First-principles data

With HSE06 (partly with r2SCAN force constants) + T-matrix and Boltzmann transport, we obtain for Na_Ga in β-gallium(III) oxide (C2/m, No. 12) (charge-neutral defects at octahedral gallium sites, mean over crystal directions) (remark: the same calculation in r2SCAN missed its lab check; rough, as an atom is too loosely held to be harmonic) a threshold defect concentration (lowering the lattice thermal conductivity at 300 K by 10%) of 1.1e+19 cm⁻³ and a threshold defect concentration (lowering the lattice thermal conductivity at 300 K by 50%) of 1.9e+20 cm⁻³.
Calculations on Si on O's site in bixbyite In2O3 (Ia-3) (charge +4, Si relaxed off the site, like an interstitial beside a vacancy, no free-carrier scattering) with PBEsol (partly with r2SCAN force constants) + T-matrix and Boltzmann transport (remark: the same calculation in r2SCAN missed its lab check on dopants that give free carriers; the defect's scattering is probably a little low) yield a threshold defect concentration (lowering the lattice thermal conductivity at 300 K by 10%) of 4.3e+18 cm⁻³ and a threshold defect concentration (lowering the lattice thermal conductivity at 300 K by 50%) of 7.8e+19 cm⁻³.
With PBEsol (partly with r2SCAN force constants) + T-matrix and Boltzmann transport, we obtain for N_Sb in zinc blende aluminum antimonide (net charge: -1, unpaired electrons: 1, free-carrier scattering omitted) (remark: the same calculation in r2SCAN missed its lab check on dopants that give free carriers; the defect's scattering is probably a little low; leaves out scattering by the defect's spin or reorientation) a threshold defect concentration (lowering the lattice thermal conductivity at 300 K by 10%) of 5.8e+18 cm⁻³ and a threshold defect concentration (lowering the lattice thermal conductivity at 300 K by 50%) of 8.2e+19 cm⁻³.
Calculations on Zr on In's site in wurtzite InN (P63mc) (charge +1, no free-carrier scattering, averaged over directions) with r2SCAN + T-matrix and Boltzmann transport (remark: this method missed its lab check on dopants that give free carriers; the defect's scattering is probably a little low) yield a threshold defect concentration (lowering the lattice thermal conductivity at 300 K by 10%) of 1.7e+19 cm⁻³ and a threshold defect concentration (lowering the lattice thermal conductivity at 300 K by 50%) of 3.8e+20 cm⁻³.